Simulation summary

Calculations on one H atom on free-standing monolayer 1H-WS2 with two S vacancies, one in each face and as close as they can be with RPBE-D3(0) on r2SCAN+rVV10 geometries (remark: r2SCAN+rVV10 missed the one such barrier measured; partly strain, at r2SCAN+rVV10's lattice constant) yield a relative energy ΔE at the permeation TS (vs. free atom) of -1.78 eV, a transition-state energy for passing through the sheet, relative to ½ H2 of 0.50 eV and an energy at the transition state for passing through, with respect to adsorption on the pristine sheet of -1.32 eV.
With HSE06-D3(BJ) on r2SCAN+rVV10 geometries, we obtain for one O atom on free-standing graphene with a four-atom hole (one C and its three neighbours) whose 6 rim atoms each carry one H (remark: r2SCAN+rVV10 missed the one such barrier measured; partly strain, at r2SCAN+rVV10's lattice constant) a relative energy ΔE at the permeation TS (vs. free atom) of -1.45 eV, a transition-state energy for passing through the sheet, relative to ½ O2 of 1.22 eV and an energy at the transition state for passing through, with respect to adsorption on the pristine sheet of 0.15 eV.
With HSE06+rVV10 on r2SCAN+rVV10 geometries, we obtain for single Hf atom on free-standing ML 1H-WSe2 with a pair of nearest-neighbour vacant Se columns (remark: the same calculation in r2SCAN+rVV10 missed its lab check) an ETS (through-sheet penetration, free atom = 0) of -5.51 eV and a relative energy of the pass-through transition state (zero: adatom on pristine sheet) of -3.86 eV.
With rev-vdW-DF2 on r2SCAN+rVV10 geometries, we obtain for a single silicon atom on a perfect, unsupported monolayer of hexagonal BN (remark: r2SCAN+rVV10 missed the one such barrier measured; bonds of the sheet break open; partly strain, at r2SCAN+rVV10's lattice constant) a relative energy ΔE at the permeation TS (vs. free atom) of 4.35 eV.
With rev-vdW-DF2 on r2SCAN+rVV10 geometries, we obtain for a free-standing h-BN monolayer with one N vacancy and one Cl atom on its surface (after relaxation the defect differs on its two sides, one called upper) (remark: r2SCAN+rVV10 missed the one such barrier measured; partly strain, at r2SCAN+rVV10's lattice constant) a relative energy ΔE at the permeation TS (vs. free atom) of 0.77 eV, a transition-state energy for passing through the sheet, relative to ½ Cl2 of 2.19 eV and an energy at the transition state for passing through, with respect to adsorption on the pristine sheet of 1.51 eV.